thermal Rh ALD (substrate: Rh(100), pulse order: Rh(C₂H₄)₂(acac), O₂, H₂), doses: 10 Pa for 2 s then 100 Pa for 10 s then 100 Pa for 10 s, with 5 s purges, acac: acetylacetonate / a mean-field microkinetic model on RPBE//rev-vdW-DF2 (worse than guessing on published processes) (remark: this model missed its lab check; the model has no sink for the precursor's carbon, so any that stays limits growth; saturation is unsure, as dense layers rebuild the surface; no growth of Rh; that may be false, as this functional puts deposition too far uphill) / net Rh deposition per ALD cycle at 100 °C 0.018 atoms/nm² / net Rh deposition per ALD cycle at 200 °C 0.014 atoms/nm² / net Rh deposition per ALD cycle at 300 °C 0.012 atoms/nm²
thermally driven atomic layer deposition of RhSi on RhSi(011) (MnP prototype, b < a < c, Si termination) with the RhCl₃ half-cycle followed by the Si₂H₆ half-cycle, doses: 10 Pa for 2 s then 100 Pa for 10 s, with 5 s purges / a mean-field microkinetic model on r2SCAN+rVV10//rev-vdW-DF2 (worse than guessing on published processes) (remark: this model missed its lab check; growth from the precursor alone may be false; some by-products' volatility is assumed; saturation is unsure, as dense layers rebuild the surface; self-limited growth; the amount may depend on the film's assumed reach; the deposit may be partly another silicide or the metal) / net Rh deposition per ALD cycle at 200 °C 7.0 atoms/nm² / net Si deposition per ALD cycle at 200 °C 9.3 atoms/nm²